Simulation summary

rev-vdW-DF2 + harmonic transition-state theory gives inward diffusion of N at the Si-terminated NiSi2(111) surface (the most weakly bound atom of an adsorbed layer of 5.9 N atoms/nm² (3 per cell), with the others left on the surface, from its most stable site up to 2.58 Å deep to that 2.58 to 5.16 Å deep) (remark: not checked against measurements; the layer reconstructs the surface, and other reconstructions may be lower; a whole plane shifted sideways, so it may depend on the slab's size) a log₁₀(k/s⁻¹) at 200 °C of -5.2, a log₁₀(k/s⁻¹) at 300 °C of -2.0 and a log₁₀(k/s⁻¹) at 400 °C of 0.3.

rev-vdW-DF2 + harmonic transition-state theory gives outward diffusion of O at the Ir(100) surface (1.7 O atoms/nm², from its most stable site up to 2.15 Å deep to that on the surface) (remark: this method missed its lab check; the real surface reconstructs, unlike this one) a log₁₀(k/s⁻¹) at 200 °C of 11.5, a log₁₀(k/s⁻¹) at 300 °C of 11.7 and a log₁₀(k/s⁻¹) at 400 °C of 12.0.

BEEF-vdW + harmonic transition-state theory on rescaled rev-vdW-DF2 geometries and vibrations predicts that outward diffusion of B at the Cu(100) surface (1.7 B atoms/nm², from its most stable site 2.15 to 4.3 Å deep to that up to 2.15 Å deep) (remark: not checked against measurements; a whole plane shifted sideways, so it may depend on the slab's size) has a log₁₀(k/s⁻¹) at 200 °C of 6.9, a log₁₀(k/s⁻¹) at 300 °C of 8.0 and a log₁₀(k/s⁻¹) at 400 °C of 8.8.

transition-state theory on r2SCAN+rVV10 predicts that the reaction Ge-Se + H2S → Ge-SH + H-Se of one molecule with one Ge-Se bond in a-GeSe2 (attack on Ge bonded to 4 Se, cleaving one typical 2.39 Å bond to Se that bridges 2 Ge at 80°) (remark: not checked against measurements; a learned potential made the glass; may be several orders of magnitude too high; no tunnelling or back reaction) has a base-10 logarithm of the unimolecular rate constant in s⁻¹ for reaction of the pre-reactive complex at 25 °C of -0.1 and a reaction rate per bond at 25 °C in equilibrium with a gas reservoir at 1 bar (log10 of the value in s⁻¹) of -15.7.

rev-vdW-DF2 + harmonic transition-state theory predicts that out-diffusion of hydrogen at the stepped (211) surface of rhodium (H_sub → H_ads without quantum tunneling, 1.4 atoms nm⁻², minimum-energy sites, subsurface site taken within the first 2.15 Å) (remark: this method missed its lab check) has a log₁₀(k/s⁻¹) at 200 °C of 11.4, a log₁₀(k/s⁻¹) at 300 °C of 11.7 and a log₁₀(k/s⁻¹) at 400 °C of 11.9.

transition-state theory on r2SCAN+rVV10 gives the reaction As-As + HF → As-F + H-As of one molecule with one As-As bond in a-As2Se3 (one bond chosen as typical (2.51 Å), attacked As coordinated by 2 Se and 1 As, leaving As by 2 Se and 1 As, angles to the bond 94°, 101°) (remark: not checked against measurements; a learned potential made the glass; may be several orders of magnitude too high; the highest of 3 saddles; a higher saddle may lie on the way; no tunnelling or back reaction) a base-10 logarithm of the unimolecular rate constant in s⁻¹ for reaction of the pre-reactive complex at 25 °C of -16.7 and a reaction rate per bond at 25 °C in equilibrium with a gas reservoir at 1 bar (log10 of the value in s⁻¹) of -19.1.

rev-vdW-DF2 + harmonic transition-state theory gives H in-diffusion at hexagonal MoSi2(10-11) with Si termination (most weakly bound H of a 9.8 atoms/nm² adlayer (7 per cell), others left on the surface, from its most stable surface site to the most stable site up to 2.15 Å deep, no tunneling) (remark: not checked against measurements) a log₁₀(k/s⁻¹) at 200 °C of -0.9, a log₁₀(k/s⁻¹) at 300 °C of 1.5 and a log₁₀(k/s⁻¹) at 400 °C of 3.2.

r2SCAN+rVV10 + harmonic transition-state theory on rescaled rev-vdW-DF2 geometries and vibrations predicts that F diffusion toward the surface at the Si-terminated (021) face of C49-phase TiSi2 (axes a < c < b, 1.2 F atoms/nm², from its most stable site 2.37 to 4.73 Å deep to that up to 2.37 Å deep) (remark: not checked against measurements; the real surface would probably be partly covered by its own adatoms; metastable, as a structure with a displaced host atom lies lower; a lower route may have been missed; almost no barrier, so only a formal rate) has a log₁₀(k/s⁻¹) at 200 °C of 12.8, a log₁₀(k/s⁻¹) at 300 °C of 12.8 and a log₁₀(k/s⁻¹) at 400 °C of 12.8.

transition-state theory on r2SCAN+rVV10 gives the reaction Si-C + HCl → Si-Cl + H-C of one molecule with one Si-C bond in amorphous silicon oxycarbide with 9% C and no H (modelled as Si42C10O64) (at one 1.88 Å bond picked for a low transition state, with the attacked Si bonded to 2 O and 2 C, and the leaving C to 4 Si at angles of 87°, 109° and 139° to the bond) (remark: not checked against measurements; the glass is a bond-switching model; may be several orders of magnitude too high; rough, as the saddle's unstable mode wasn't resolved; no tunnelling or back reaction) a base-10 logarithm of the unimolecular rate constant in s⁻¹ for reaction of the pre-reactive complex at 25 °C of -18.4 and a reaction rate per bond at 25 °C in equilibrium with a gas reservoir at 1 bar (log10 of the value in s⁻¹) of -18.7.

BEEF-vdW + harmonic transition-state theory on rescaled rev-vdW-DF2 geometries and vibrations gives Cl migration (inward) at Al3Ti(110) (Al termination) (1.4 Cl atoms/nm², from the most stable surface site to the most stable site 2.15–5 Å below the surface) (remark: not checked against measurements; the saddle leads to a state with a displaced host atom) a log₁₀(k/s⁻¹) at 200 °C of -51.4, a log₁₀(k/s⁻¹) at 300 °C of -40.4 and a log₁₀(k/s⁻¹) at 400 °C of -32.6.